DFT results

HSE06 predicts that 36H-SiC (space group P3m1) (-2.25% biaxial strain in the (0001) plane, other dimensions held) has a mean distance to the nearest neighbour of 1.849 Å, a shortest distance from Si to its first shell of neighbours of 1.848 Å and a longest distance from Si to its first shell of neighbours of 1.877 Å.
PET-OMAD-S (machine-learned potential) predicts that MgHgSi$_2$As$_4$ (space group Aem2) has a bulk modulus of 59 GPa.
PBEsol predicts that NdPt$_2$SiGe (space group I4mm) (+3.6% shear strain between [001] and [100]) (remark: doubtful: the average over energy may be far from the value at the Fermi level itself, and can even change the other way) has a density of states within about 0.2 eV of the Fermi level of 1.570 states/eV per atom.
PET-OMat-S (machine-learned potential) predicts that FePt$_2$Ga (space group I4/mmm) (+1% uniaxial strain along [001]) has a volume of 14.6 Å³ per atom.
TM predicts that BeHgPbSe4 (space group Ama2) (remark: doubtful: it includes the strain energy of another functional's geometry) has an energy of formation of -0.23 eV per atom.
PET-MAD-S 1.6 (machine-learned potential) predicts that Ag$_2$BiAsSe$_4$ (space group Imma) has a volume of 23.3 Å³ per atom.
WC gives Ti$_2$PtNiSi$_2$ (space group R3m) (-1.2% uniaxial strain along [11-20]) a calculated band gap of 0.83 eV.
BEEF-vdW gives C21H12OSe2 (space group P2/c) (remark: doubtful) a mean electron mass of 4.55 electron masses.
sX-LDA gives Sc$_3$SbIn$_2$F$_{14}$ (space group Imm2) (at 10 GPa) a calculated smallest direct gap of 4.182 eV.
HSE06 predicts that elpasolite Cs$_2$AgBiCl$_6$ (-0.75% biaxial strain in the (001) plane) has a calculated smallest direct gap of 3.920 eV, a hole mass (harmonic mean over directions) of 0.439 m_e, an energy relative to the unstrained cell of 0.485 meV/atom and a mean in-plane stress, positive in tension of -0.297 GPa.
rMS-RPBEl predicts that Co$_3$Ni$_7$ (space group Amm2) (-1% uniaxial strain along [100]) has a net moment of 1.01 μB per atom.
HISS gives LaAu$_4$In$_3$ (space group P4/mmm) (remark: without LO-TO splitting) a top optical phonon of 182 cm⁻¹.
r²SCAN+D3(BJ) predicts that CaCu$_3$O$_4$ (space group Cmmm) (-1.5% uniaxial strain along [010]) has a largest spin moment on one atom of 0.571 μB.
r2SCAN gives chalcopyrite CdSiAs$_2$ (space group I$\bar{4}$2d) (-2.25% biaxial strain in the (100) plane) a calculated smallest direct gap of 1.190 eV. When unstrained CdSiAs2 (I-42d) is measured, the band gap is 1.52 eV.
r2SCAN predicts that Mo$_4$WAl (space group C2/m) (+2% biaxial strain in the (001) plane) has a lattice constant a of 10.09 Å, a lattice constant b of 3.208 Å, a lattice constant c of 6.244 Å, a density of 10.37 g/cm³, a mean distance to the nearest neighbour of 2.691 Å and a shortest distance from Mo to its first shell of neighbours of 2.662 Å.
r²SCAN+rVV10 gives Sc$_3$NiGa$_3$Ge$_2$ (space group P$\bar{6}$2m) an energy of formation of -0.76 eV per atom.
r2SCAN predicts that MgZn4SSe4 (space group R3m) has a lattice constant a of 4.000 Å, a lattice constant c of 49.19 Å, a density of 4.633 g/cm³, a mean distance to the nearest neighbour of 2.428 Å, a shortest distance from Se to its first shell of neighbours of 2.448 Å and a longest distance from Se to its first shell of neighbours of 2.573 Å.
r²SCAN+D3(BJ) gives C$_{10}$H$_4$Cl$_2$N$_2$S (space group P$\bar{1}$) (at 6 GPa) (remark: doubtful) a mean electron mass of 1.22 electron masses.
r2SCAN gives BaSrCa$_2$Se$_8$ (space group P422) a hole mass (harmonic mean over directions) of 0.441 m_e.
PET-OMat-S (machine-learned potential) gives TlIrS$_2$ (space group P6$_3$/mmc) a lowest optical phonon at the zone centre (negative if imaginary) of 20.05 cm⁻¹.
PET-OMAD-S+D3(BJ) (machine-learned potential) gives Ba$_4$BiTe$_2$Br (space group I4/mmm) (remark: without LO-TO splitting) a top optical phonon of 114 cm⁻¹.
HSE06+D3 predicts that C$_4$H$_8$N$_3$O$_4$As (space group P1) has a calculated band gap of 4.64 eV.
HSE06+D3 predicts that Ga$_4$Al$_4$Se$_7$S (space group P3m1) (+4.5% biaxial strain in the (0001) plane, other dimensions held) has a calculated smallest direct gap of 1.096 eV, an energy relative to the unstrained cell of 34.97 meV/atom and a mean in-plane stress, positive in tension of 4.635 GPa.
HSE06 predicts that MgMn$_3$SSe$_3$ (space group P3m1) has a largest spin moment on one atom of 4.543 μB.